DFT results

Task: estimate the PBE result for tetragonal Hf₂AlAsTe₂ [No. 115].
Answer: volume 23.4 Å³/atom

Task: estimate the PBE result for HfZrAlAsTe2 [Pmm2] (1 + 1 superlattice).
Answer: calculated band gap 0.00 eV

Q: What does LDA give for a sheet of MoS2 (two layers, turned 180°, S over S)?
A: The ionization energy is 5.75 eV.

Task: estimate the PBE result for a two-dimensional crystal of tungsten disulphide (bilayer, 180° twist, S above a hollow site).
Answer: electron affinity 3.66 eV

Task: estimate the PBE result for BaSrCl4 [P4/mmm] (1 + 1 superlattice) (remark: doubtful).
Answer: hole mass (harmonic mean over directions) 1.179 m_e

Task: estimate the rev-vdW-DF2 result for trigonal MoWTe₂Se₂ [No. 156] (1:1 superlattice).
Answer: calculated band gap 0.65 eV

Q: What does rev-vdW-DF2 give for a two-dimensional crystal of SnSTe?
A: The density of states within about 0.2 eV of the Fermi level is 0.441 states/eV per atom.

Q: What does MACE-MPA-0 (machine-learned potential) give for tetragonal VCrS₄ [No. 82] (1:1 superlattice)?
A: The volume is 24.0 Å³/atom.